formula, symmetry, theory, magnetic moment [μB per atom]
NaRhAs, I4/mmm, r²SCAN, 0.00
cubic LaAlO3, Pm-3m, PBE, 0.00